## wurtzite CaO, unstressed P63/mmc structure
r2SCAN+rVV10 results
remark: not checked against measurements; the wurtzite cell's phonons weren't tested
smallest lattice constant: 3.965 Å
intermediate lattice parameter: 3.966 Å
largest lattice constant: 4.756 Å
formula unit volume V_fu: 32.38 Å3
maximum ionic displacement relative to the ideal sites: 0.55 Å

## anatase TiO2 supercell of 8 formula units with 2 Al and 2 Ta substituting for Ti, stress-free C222 structure, lowest-energy arrangement identified
r2SCAN+rVV10 results
remark: not checked against measurements
smallest lattice constant: 3.763 Å
intermediate lattice parameter: 3.763 Å
largest lattice constant: 9.588 Å
formula unit volume V_fu: 33.94 Å3
maximum ionic displacement relative to the ideal sites: 0.07 Å